According to DFT-PBEsol, MgFe₂Pd₉ [No. 123] has a DOS near EF (about ±0.4 eV) of 0.859 states/eV per atom, a spin polarization ratio near the Fermi energy of -25.37 % and a maximum site-projected spin moment of 3.260 Bohr magnetons.
According to optPBE-vdW, the point defect V_Mg⁰ (12-fold site) in Mg₃Sc₄Cu [No. 123] (relative to the pure elements, supercell of 32 atoms) (remark: doubtful: it includes the strain energy of another functional's geometry) has an energy of formation of 1.7 eV.
At the MACE-MPA-0 (machine-learned potential) level, TaPO5 [P4/nmm] shows an elastic stiffness coefficient c44 of 51.60 GPa, a Poisson's ratio (Hill) of 0.262, a longitudinal acoustic velocity (polycrystalline average) of 6.135 km s⁻¹, a speed of sound (shear waves, polycrystal) of 3.486 km s⁻¹ and a Debye temperature from elastic constants of 500.5 K.
At the vdW-DF-C09 level, the point defect Sr_Rb in Cs₃RbHg₂Sn₂ [No. 6] (1 out of 4) (remark: doubtful: it includes the strain energy of another functional's geometry) shows a substitutional energy of -0.2 eV.
At the PET-OMAD-S (machine-learned potential) level, Rh₃In [No. 59] shows a formation energy of -0.1 eV per atom.
At the DFT (r2SCAN) level, a neutral Ag vacancy in Fr2AgF6 [Fm-3m] (36-atom cell) shows an average outward relaxation of the first-neighbor shell around the defect of 0.662 angstrom and a displacement d_max of the most displaced host atom of 0.662 angstrom.
According to MS0, the MgSi₂O₅ (0 0 1) surface [No. 63] (9.6 Å thin film) has an electron affinity of 3.5 eV.
According to r²SCAN+rVV10, the Ag₂PbMnCl₆ (101̄0) surface [No. 148] (7.7 Å thin film) has a net magnetic moment μ of 0.5 Bohr magnetons per atom.
At the hybrid DFT (HSE06) level, Y₄RuCu₃ [No. 123] (remark: doubtful: it includes the strain energy of another functional's geometry) shows a formation energy of -0.3 eV per atom.
According to DFT (r2SCAN), a neutral Ag vacancy in TaCo4Ag [F-43m] (24-atom cell, from the pure elements) has an energy of formation of 1.7 eV.
According to r²SCAN+D3(BJ)-ATM, a two-dimensional (2D) nanosheet of HfZrS₂Te₂ [No. 10] (1-layer) has a formation energy of -1.4 eV per atom.
At the hybrid DFT (HSE06) level, the (10-10) surface of Sc6IrAs2 [P-62m] (19.0 Å film) shows a WF of 3.0 eV.